At the HSEsol level, BaGa2B2O7 in Cmcm shows a computed minimum direct band gap of 5.903 eV.
At the r²SCAN+D3(BJ) level, manganese oxide (MnO₄) in P2/m, No. 10 (spins ferromagnetic) (remark: doubtful: it includes the strain energy of another functional's geometry) shows a heat of formation of -0.86 eV atom⁻¹.